formula  space group  case  method  theoretical bandgap [eV]
Na2PdSe2  Cmc21  (100) surface, 7.4 Å film  HISS  1.15
Ta<sub>6</sub>FeIr  Pm-3, no. 200  -  r2SCAN  0.00
Y<sub>8</sub>RuCu<sub>2</sub>  C2/m, no. 12  (110) surface plane, d<sub>slab</sub> = 9.6 Å  SG4  0.00
Ga2AlB2P5  Cm  (010) surface, 7.1 Å film  HSE06  1.62